We ran rev-vdW-DF2 on an ordered monolayer of the phosphonic acid C11H25O4P (R-PO(OH)2 → RPO3H* + ½ H2, R = 11-hydroxyundecyl) on adsorbate-free Mo(110) surface (4.77 molecules per nm², 1 per cell) (remark: this kind of calculation missed its lab check; such changes were mostly too negative) and found that its work function change upon coating is -2.33 eV.

We ran DFT (r2SCAN) on an O atom (bonded to 1 In and 2 Ga; 3.10 Å from the defect) at an O vacancy holding one H (charge +1; as H on metal; the missing O was bonded to 2 In and 1 Zn; nearest metals Zn at 1.8 Å, In at 2.1 Å, In at 2.1 Å, Ga at 3.3 Å and Zn at 3.5 Å) in a-InGaZnO₄ model prepared by cooling at 3 K/ps (remark: such values missed their lab check; a learned potential made the glass) and found that its C_Q(¹⁷O) is 5.49 MHz and its EFG tensor asymmetry is 0.61.